Simulation summary

CoSi2 (space group Fm-3m), free-standing (111) slab, 0.31 nm thick,, 3 atomic layers, both faces Si-terminated and cut 0.77 Å above the next Co layer, 300 K, current along [1-21] / PBEsol on rescaled r²SCAN geometries (remark: not checked against measurements) / ballistic conductance per width (Fermi level shifted by -0.2 eV): 5.00 G₀/nm / ballistic conductance per width (Fermi level shifted by -0.1 eV): 4.65 G₀/nm / ballistic conductance per width (Fermi level shifted by +0.1 eV): 4.05 G₀/nm / ballistic conductance per width (Fermi level shifted by +0.2 eV): 3.82 G₀/nm
F-for-O substitution in amorphous In-Zn oxide with 2 In to every 1 Zn, mean over sites / r²SCAN (remark: a learned potential made the glass; not checked against measurements; the sites that gave a value needn't be typical) / reaction energy of filling the O vacancy (negative if favourable) (from ½F2, charge 0 when empty and +1 when filled, Fermi level at the conduction band minimum): -5.10 eV